DFT results

## one adsorbed Cu atom at a B-type step (triangular microfacet) of Cu(111) with an alternating Cu–Ge step edge
transition-state theory on PBEsol with r2SCAN+rVV10's prefactor results
remark: the same calculation in r2SCAN+rVV10 missed its lab check on barriers; the added element's arrangement is assumed
rate per path of hopping on the terrace (25 °C): 4.4e+10 s⁻¹
rate per path of hopping on the terrace (100 °C): 9.6e+10 s⁻¹